DFT results

The germanium–calcium complex (Ge_Zr–Ca_Zr) in m-ZrO2 (energetically preferred configuration in each charge state) was studied in HSE06 (remark: the pair may not be bound; its two charges lie on unlike sites or axes; not checked against measurements), where its (−2/−4) defect level above the top of the valence band equals 4.25 eV, its shift per unit pressure of the (-2/-4) defect level measured from the valence band edge, ET − EV equals 42 meV/GPa and its pressure coefficient of the energy separation from the (-2/-4) level up to the CBM equals -46 meV/GPa. Interstitial tin in rutile GeO2 (in the energetically most favorable arrangement on its migration route) was studied in HSE06 (remark: not checked against measurements), where its relaxation volume of the defect with charge +4, electron chemical potential at the VBM equals 31.3 Å^3 and its defect relaxation volume in charge state +4 at EF = E_CBM equals 65.1 Å^3. The band of the C-H stretch of CH3 bonded to N (the lower in wavenumber of 2 such; one mode per cell) at the reacting site after the step SiMe3(NMe2) → SiMe3* + NMe2* on Mo(110), with half a layer of O in threefold hollows (2×1) (1.1 nm² cell) was studied in PBEsol (remark: not checked against measurements; the product may have lower forms), where its IR intensity per cell with the field normal to the surface equals 3.0 km/mol. A Zn atom (bonded to 4 O; to 5 O without the defect; 2.54 Å from the defect) at an O vacancy (charge +2; the missing O was bonded to 2 In and 2 Zn; nearest metals Zn at 2.1 Å, In at 2.3 Å, Zn at 2.5 Å, In at 3.0 Å and In at 3.6 Å) in non-crystalline In-Zn oxide of metal composition In:Zn = 1:1 was studied in HSE06 on r²SCAN geometries (remark: such values missed their lab check; a learned potential made the glass; includes a lasting rearrangement of the glass), where its ⁶⁷Zn quadrupole coupling constant (C_Q) equals 18.8 MHz.